Computed values

Formula  Space group  Case  Functional  Remark  Result
gas-phase reaction BH2Br → BH + HBr  -  -  PBE0-D3(BJ)  not checked against measurements; the saddle lies below the separated products  enthalpy of activation at 298 K (one step) 430.5 kJ/mol; one-step entropy change on activation at 298 K and 1 bar 28 J/(mol K)
the reaction 1/4 CoSi(s) + SiHCl3(g) → 1/4 CoSi2(s) + 3/4 SiCl4(g) + 1/2 H2(g)  -  -  r2SCAN+rVV10//rev-vdW-DF2  not checked against measurements  E_elec(products) − E_elec(reactants) -0.06 eV; Gibbs free energy of reaction at 200 °C and 1 bar partial pressure of each gas -0.13 eV; Gibbs free energy of reaction at 300 °C and 1 bar partial pressure of each gas -0.14 eV; Gibbs free energy of reaction at 400 °C and 1 bar partial pressure of each gas -0.16 eV
Ir(111)-(2×2) with 0.25 ML of O in fcc sites  -  C atom (in C9H15Pt; bonded to H, 2 C and Pt, and to Ir of the surface) of the adsorbed product of the step Pt(MeCp)Me3 → C9H15Pt* + H* (Pt(MeCp)Me3 dissociates at a C-H bond of the ring's methyl), adsorbed at an areal density of 0.98/nm²  RPBE ΔSCF on r2SCAN+rVV10 geometries  its lab check passed, but had no case like this; the product may have lower forms  carbon 1s electron binding energy below the Fermi level after calibration against a single experimental peak 284.36 eV
gas-phase dissociative electron attachment e⁻ + MeNHNH2 → CH3NNH2 + H⁻  -  parent molecule: methylhydrazine  PBE0-D3(BJ)//ωB97X-D3(BJ)  not checked against measurements  thermodynamic threshold (T = 0 K) 2.55 eV
β-silicon nitride  -  Nb incorporated on the Si sublattice, 1×10²⁰ cm⁻³ of defects in the +1 charge state, neglecting phonon-carrier scattering  PBEsol (partly with r2SCAN force constants) + T-matrix and Boltzmann transport  the same calculation in r2SCAN missed its lab check on dopants that give free carriers; the defect's scattering is probably a little low; this method makes the pure crystal's conductivity far too high  average inverse relaxation time for phonon-defect scattering at 2 THz (force-constant change ΔK only) 1.2 ns⁻¹; average inverse relaxation time for phonon-defect scattering at 3 THz (force-constant change ΔK only) 11 ns⁻¹; average inverse relaxation time for phonon-defect scattering at 4 THz (force-constant change ΔK only) 18 ns⁻¹; average inverse relaxation time for phonon-defect scattering at 6 THz (force-constant change ΔK only) 100 ns⁻¹; average inverse relaxation time for phonon-defect scattering at 8 THz (force-constant change ΔK only) 90 ns⁻¹; average inverse relaxation time for phonon-defect scattering at 12 THz (force-constant change ΔK only) 63 ns⁻¹
L12 TaRh₃  -  -  DFT-r2SCAN  not checked against measurements  electron-phonon coupling constant λ 0.237; transport EPC constant λ_tr 0.239; logarithmically averaged phonon energy ħω_log 20.8 meV
amorphous HfO₂ film between (111)-oriented platinum electrodes  -  model's 3 Hf atoms bonded to eight O in the amorphous HfO2 in a stack  PBEsol on r2SCAN geometries  atoms' shifts narrowly missed their lab check; one small model of the interface; the stack has a lower, rebuilt form; the shift's zero is unsure by a few tenths of an eV; the frozen core made Hf's shifts 21% too large in test molecules  mean Hf 4f initial-state CLS with respect to the average line position 3–5.5 Å from the metal in a-HfO₂ 0.01 eV; Hf 4f ΔBE (initial state, min) vs. the a-HfO₂ average at 3–5.5 Å from the metal -0.33 eV; highest Hf 4f binding energy shift without final-state screening, with zero at the mean line in amorphous HfO₂ at a distance of 3 to 5.5 Å from the metal 0.38 eV
the aqueous cleavage of the Si-Si bond of Si(OH)3-SiH3 (a cluster model of silicon) by water (helped by F⁻)  -  3 further explicit waters, etchant at 1 mol/L, associative path  ωB97M-V/SMD//B3LYP-D4  this method missed its lab check  ΔE_elec of the reactant complex vs. separated reactants -58.6 kJ/mol; electronic energy of the first transition state (Si-O bond formation) relative to the separated reactants -12.4 kJ/mol; electronic energy of adduct IM1 with respect to the separated reactants -15.5 kJ/mol; electronic energy of the second transition state relative to the separated reactants (Si-Si breaks and H transfer) 11.9 kJ/mol; electronic energy of the second intermediate (bond cleaved, new group on the central atom) relative to the separated reactants -17.1 kJ/mol; electronic energy of TS3 (3 H transfers) relative to the separated reactants -5.6 kJ/mol
bixbyite indium(III) oxide  -  N incorporated on the O sublattice next to N incorporated on the O sublattice, charge +1, spin 1/2, about C2 symmetry, nucleus: O with 4 In at 2.11 to 2.24 Å, 2.92 Å from the atom with the most spin, mean of 2 alike  DD-PBE0 on HSE06 geometries  rough, as it's sensitive to the k-mesh  ¹⁷O isotropic hyperfine coupling constant 2.05 MHz; anisotropic part b of the ¹⁷O hyperfine interaction (A∥ = a_iso + 2b) -1.25 MHz
dissociation of adsorbed H₂O into adsorbed OH and H on CH₂CHCH₂-precovered Mo(110) (2.7 CH₂CHCH₂ per nm²)  -  simulation cell of 1.12 nm² in the surface plane  r2SCAN+rVV10//rev-vdW-DF2  the same calculation in rev-vdW-DF2 missed its lab check on clean surfaces' barriers; any barrier to entering the layer is left out  E_a,app (from the gas-phase reactant) -0.27 eV
imidazole adsorbed on bare TiN(100)  -  0.86 intact molecules per nm²  rev-vdW-DF2  -  minimum N-Ti distance between adsorbate N and surface Ti 2.26 Å
transition state of the gas-phase silylation Ru(Me-amd)2(CO)2 + Si2H6 → Ru(Me-amd)(SiH3)(CO)2 + SiH3N(C(CH3)(NCH3))(CH3)  -  singlet path; Me-amd: N,N'-dimethylacetamidinate  ωB97X-D3(BJ)  -  d(Ru–N) of the breaking bond 2.07 Å; Mayer bond order of the breaking Ru–N bond 0.60; length of the Si-Si bond being cleaved 2.36 Å; breaking Si···Si Mayer bond order 0.90; bond-forming Ru···Si distance 3.20 Å; Mayer bond order between the bond-forming Ru and Si atoms 0.14
Br-terminated Si(100)-(2×1) (one Br per dimer atom)  -  etch step (*Si)2(*SiBr)SiBr + HF(g) → (*Si)2(*SiBr)SiF + HBr(g) (HF replacing Br), periodic slab with a lateral area of 1.18 nm²  HSE06-D3(BJ)//r2SCAN+rVV10 with a CCSD(T) cluster correction  r2SCAN+rVV10 missed its lab check on barriers  reaction barrier measured from the adsorbed initial state 1.39 eV; relative TS energy (separated reactants = 0) 1.30 eV; reverse activation energy relative to the adsorbed products 1.57 eV; ΔE_overall (maximum of later-state minus earlier-state energy, incl. desorption) 1.39 eV
2H-MoSe2  P63/mmc  Al on Mo's site  DFT-HSE06  not checked against measurements  (-/0) charge transition level above the VBM 0.52 eV; (-/0) charge transition level below the CBM 0.89 eV; (2-/-) charge transition level above the VBM 0.96 eV; (2-/-) charge transition level below the CBM 0.46 eV
gas-phase reaction e + Ca(O₂CH)₂ → Ca(O₂CH) + O₂CH⁺ + 2e with rearrangement of the cation  -  -  r2SCAN-D4//ωB97X-D3(BJ)  not checked against measurements  thermodynamic threshold (T = 0 K) 13.31 eV
amorphous In-Ga-Zn oxide (In:Ga:Zn = 3:1:2)  -  O atom (bonded to 2 In and 1 Ga; 3.74 Å from the defect) at interstitial H (charge -1; as H on metal; nearest metals Zn at 1.8 Å, In at 1.9 Å, In at 2.8 Å, Zn at 3.1 Å and Ga at 3.3 Å)  DFT-r2SCAN  not checked against measurements; a learned potential made the glass; usually not the lowest form at this charge; without the cell's charged background, about 0.2 eV higher per unit of positive charge; with the core hole its sign may differ  O 1s binding energy shift in the initial-state approximation, relative to the O mean in the pristine film -0.32 eV; initial-state oxygen 1s core-electron binding energy minus that of the same atom without the defect -0.10 eV
Ge(100)-(2×1), with one OH and one H on each dimer, and every OH on the same side of the row  -  gain peak (mostly the Ge-H stretch of GeH bonded to three Ge) in the infrared difference spectrum (after less before, reacting groups only, field normal to the surface, 20 cm-1 line width) of the step O-H* + Hf(NMe2)4 → O-Hf(NMe2)3* + HNMe2, 1.3 nm² cell  r2SCAN+rVV10  not checked against measurements; this method's intensities are noisy on Si and Ge, and weak ones by twofold or more; the product may have lower forms  increase in I_IR per cell, reported as one line of the same peak amplitude 16 km/mol
SiGe (F-43m) with In on 6.25% of the Si sites (1.5×10²¹ cm⁻³)  -  ordered alloy, periodic array of neutral dopants, at the undoped r2SCAN lattice, no spin-orbit coupling  DFT-r2SCAN  not checked against measurements  energy difference between the valence band edge and the Fermi level (E_v − E_F) 0.401 eV; depth of the Fermi level below the CBM 1.013 eV
an isolated pair of neutral Mg and Rh atoms  -  lowest electronic state found, spin-unrestricted  scalar-relativistic r2SCAN  -  number of excess majority-spin electrons at a distance of 0.2 Å 3; number of excess majority-spin electrons at a distance of 0.25 Å 3; number of excess majority-spin electrons at a distance of 0.3 Å 3; number of excess majority-spin electrons at a distance of 0.35 Å 3; number of excess majority-spin electrons at a distance of 0.4 Å 1; number of excess majority-spin electrons at a distance of 0.45 Å 1
m-hafnia  -  N at an interstitial site next to N at an interstitial site, charge +1, spin 1/2, about C1 symmetry, nucleus: Hf with 7 O at 2.08 to 2.30 Å and 1 N at 2.39 Å, 3.27 Å from the atom with the most spin  DFT-HSE06  this charge is never the stable one  net spin within the atom's Voronoi cell 0.017 electrons; p-orbital spin population in the atom's PAW sphere 0.001 electrons; d-orbital spin population in the atom's PAW sphere 0.015 electrons
AlH2(acac) adsorbed on Al-terminated θ-CuAl2(001)  -  acac: acetylacetonate  rev-vdW-DF2  this method missed its lab check; the surface itself rearranges  E_ads (negative if bound) -2.23 eV; energy of formation from Al(s), CH₄(g), H₂O(g) and H₂(g) 2.00 eV
amorphous Al2O3 with 7.2 OH per nm²  -  Si atom (bonded to 2 Cl, and to O of the surface) of intact adsorbed SiCl2, coverage 0.90 per nm²  HSE06 ΔSCF on r2SCAN+rVV10 geometries  not checked against measurements; one small patch, and a learned potential made the glass; the surface is metastable, as it has a lower form; at best metastable, as a reacted form is lower; a bond of the surface opens  Si 2p3/2 binding energy shift relative to Si bonded to 2 Cl in gas-phase SiCl₂ -2.69 eV
N in place of O at the 180° domain wall on (010) in polar orthorhombic (Pca21) Hf0.5Zr0.5O2  -  with the tetragonal pattern reversed and the polar layers in register, which is locally Pbca, cations ordered in planes that alternate along c, charge -1, defect at (0.25, 0.25, 0.25) of the non-polar parent's cell, 4-fold O site, one defect per 53 Å² of wall, wall moving with oxygen crossing the cation plane  HSE06 on r2SCAN+rVV10 geometries  not checked against measurements; uncorrected for its images' field, which can attract the wall  migration barrier for the domain-wall step through the defect, easier direction 0.865 eV; migration barrier for the domain-wall step through the defect, harder direction 0.876 eV; overall activation energy for the domain wall to cross the defect, easier direction 0.936 eV; maximum cumulative energy rise as the domain wall passes the defect, harder direction 0.957 eV
gallium arsenide  F-43m  ordered alloy with C substituting for 1 of 8 Ga atoms, electrically neutral F-43m cell of Ga₇CAs₈, shear loading along [11-2] on (111), fully relaxed apart from the imposed shear  DFT-r2SCAN  -  normal strain ε_n across the shear plane at γ = 21% 0.3 %; normal strain ε_n across the shear plane at γ = 24.5% 0.1 %; normal strain ε_n across the shear plane at γ = 28% -0.1 %; normal strain ε_n across the shear plane at γ = 31.5% -0.4 %; normal strain ε_n across the shear plane at γ = 35% -0.9 %
bare, unpassivated (100) MgO  -  C atom (bonded to 3 H and N; one of 2 alike) of intact adsorbed SiMe3(NMe2), adsorbed at an areal density of 0.71/nm²  HSE06 ΔSCF on r2SCAN+rVV10 geometries  its lab check passed, but had no case like this  C 1s core-electron binding energy (CEBE) from the adsorbate-free substrate's vacuum level on a scale anchored to one measured line 290.60 eV
formation of [Ti(SO₄)₂(H₂O)₄] from [TiO(SO₄)(H₂O)₄], HSO₄⁻ and H⁺ in aqueous solution with release of H₂O  -  ligand, in any protonation state: sulfate  r2SCAN-D4/SMD//B3LYP-D4 with 12 explicit outer waters  not checked against measurements, and ωB97M-V/SMD's mean absolute error on binding constants is 1.8 log units  logarithmic equilibrium constant log K at 25 °C -3.1
pseudomorphic Co on clean TiC(100)  -  -  r2SCAN+rVV10  this method missed its lab check on wetting; the reference is hcp Co, though this method puts fcc lower  energy change per atom on transferring metal from its unstrained bulk to monolayer 1 (negative when it wets) 1.18 eV; per-atom energy of added monolayer 2 with the unstrained bulk metal as zero -0.50 eV; per-atom energy of added monolayer 3 with the unstrained bulk metal as zero 0.32 eV; difference in surface energy between the 1 ML-covered and clean substrate, film atoms referenced to the bulk metal 2.03 J/m²
CH₃CCH on the Si-terminated C49-TiSi₂(021) surface (a < c < b)  -  -  r2SCAN+rVV10//rev-vdW-DF2  the same calculation in rev-vdW-DF2 missed its lab check on binding energies  Gibbs free energy change on adsorption (harmonic) at 200 °C and 10 Pa -1.06 eV; Gibbs free energy change on adsorption (harmonic) at 300 °C and 10 Pa -0.79 eV; Gibbs free energy change on adsorption (harmonic) at 400 °C and 10 Pa -0.52 eV
bare Al(111) surface  -  surface Al atom (bonded to 8 Al, and to O of the adsorbate; 0.3 Å above the adsorbate-free surface's top heavy atom; one of 2 alike) beside intact adsorbed acetic acid, adsorbed at an areal density of 0.91/nm²  r2SCAN+rVV10  -  smallest bonded Al–Al distance 2.74 Å; longest Al–Al bond length 3.01 Å; distance from surface Al to the bonded O atom of the adsorbate 1.80 Å
tetragonal (P42/nmc) ZrO2 with N on 3.12% of the anion sites and F on 3.12% of the anion sites  -  stress-free, Zr32O60N2F2 cell  DFT-r2SCAN  not checked against measurements  shortest lattice parameter of the pseudocubic cell 5.104 Å; intermediate pseudo-cubic cell parameter 5.104 Å; pseudocubic long-axis length 5.235 Å
wurtzite aluminum nitride  P6₃mc  O incorporated on the N sublattice next to O incorporated on the N sublattice, lowest-energy structure taken separately for each charge  DFT-HSE06  not checked against measurements  change in defect formation energy at -1.5% volumetric strain under hydrostatic deformation, charge state 0 100 meV; change in defect formation energy at +1.5% volumetric strain under hydrostatic deformation, charge state 0 -105 meV; formation energy at -2% (001) biaxial strain relative to the unstrained crystal, q = 0 172 meV; formation energy at +2% (001) biaxial strain relative to the unstrained crystal, q = 0 -281 meV; E_form(ε = -1%) − E_form(ε = 0), uniaxial σ ∥ [100], q = 0, lowest-energy orientation -34 meV; E_form(ε = +1%) − E_form(ε = 0), uniaxial σ ∥ [100], q = 0, lowest-energy orientation -132 meV
Co_2 on single-layer WSe₂  -  unreacted adsorbed state  rev-vdW-DF2  the same calculation in r2SCAN+rVV10 missed its lab check; an atom lies within the surface; rests on an intact structure that is metastable against reacting with the surface; the flat form isn't level  energy of the heaped or upright form less the flat-lying form 0.69 eV